First-principles data

Formula & Space group & System & Method & Result \\
\hline
magnesium nickel sulfide MgNi$_4$S$_5$ & P$\bar{6}$m2 & - & r2SCAN+rVV10 & maximum local moment m$_{max}$ 1.33 Bohr magnetons; μ_0M_s 0.00 T \\
MgZr(BO$_3$)$_2$ & C2/c & - & AFQMC on cohesion (with the RPA's size correction) & AFQMC cohesive energy 6.68 eV atom⁻¹; correlation share of E$_{coh}$ 29 % \\
rhodium silicide Rh$_2$Si & Fm$\bar{3}$m & - & DFT (PBEsol) & bulk modulus K 229 GPa \\
zirconium titanium manganese silicide ZrTi$_3$Mn$_6$Si$_2$ & P3m1 & double counting: fixed, bands: pbesol, kelvin: 600 & PBEsol+DMFT at 600 K with a fixed double counting, paramagnetic & E$_g$ (DMFT, paramagnetic) 0.0 eV; DMFT mass enhancement 1.99; DMFT electronic specific heat coefficient per formula unit 62.1 mJ/(mol K²); largest long-lived local moment along one axis in paramagnetic DMFT 0.98 Bohr magnetons; largest single-axis instantaneous local moment from dynamical mean-field theory 2.26 Bohr magnetons \\
AlPO4 & Cmmm & (100) surface & r2SCAN meta-GGA & ionization energy 7.7 eV \\
Co2Rh & Pnma & (013) surface & r2SCAN meta-GGA & work function 4.8 eV \\
cadmium manganese uranium oxide CdMn$_2$UO$_6$ & P$\bar{1}$ & - & r2SCAN+U & formation enthalpy -2.4 eV atom⁻¹ \\
Fe$_3$NS$_2$ & P1 & - & r2SCAN meta-GGA & formation enthalpy -0.4 eV atom⁻¹ \\